Computed values

* TiSi2 (titanium disilicide), (001)-oriented film, ≈7-Å-thick layer: r2SCAN density of states N(E) averaged over approximately EF ± 0.2 eV 0.419 states/eV per atom
* Na3AgGe2S6 (P1, No. 1): r2SCAN me* 0.38 m0
* GeSiO4 (P-421m), (001) surface, 11.2 Å film: LDA (remark: doubtful: it includes the strain energy of another functional's geometry) surface energy γ 3.0 J m⁻²
* Nb4C3N (Pm-3m, No. 221): MACE-MPA-0 (machine-learned potential) (remark: doubtful: the cell and its end members may not have kept one structure) alloy formation enthalpy from the Fm-3m parent compounds NbC and NbN -19.85 meV per atom
* SiC (silicon carbide) (P3m1, No. 156), (11-20) face, d_slab = 6.2 Å: HSE06 (remark: doubtful: the step to a band edge, which was taken from another method's bands, may not hold here) calculated Eg 0.0 eV [expt.: bulk SiC (phase not stated): band gap = 2.3 eV (298 K, one of two polymorphs)]
* InGa4YN6 (P3m1, No. 156), O_N (site 3 of 6), substitution level 1/18: PBEsol a-axis length 3.338 Å, unit-cell parameter c 16.37 Å, mean distance between the dopant and its 4 nearest neighbours 2.133 Å, relative change in mean atomic volume 0.962 %
* MoSnSi (P3212, No. 153), (0001) face, d_slab = 7.0 Å: vdW-DF-cx WF 4.2 eV
* zinc-blende gallium(III) arsenide (F-43m, No. 216), (110) face, d_slab = 14.2 Å: PBE+D3(BJ) conduction band minimum below the vacuum level 4.1 eV [expt.: electron affinity = 4.07 eV (single crystal, (110) face, photoelectric threshold minus gap)]
* ScZnAlO4 (R3m, No. 160), neutral V_O (next to 1 Al and 3 Zn), (0001) biaxial strain ε = -3% (indexed on the ordered crystal's axes), 28 atoms per cell, elemental reference states: PBEsol energy of formation 3.9 eV
* SnPtS4 (C2/m, No. 12), freestanding sheet, 3 layers thick: optB88-vdW calculated lowest direct band-gap energy E_dir 0.987 eV
* Rb4HCl3 (P4/mmm, No. 123), (110) face, d_slab = 6.5 Å: PBEsol surface energy γ 0.1 J m⁻²
* fluorite-type SrCl2 (Fm-3m), (111) surface, 8.0 Å film: PW91 (remark: doubtful: it includes the strain energy of another functional's geometry) surface energy γ 0.1 J m⁻²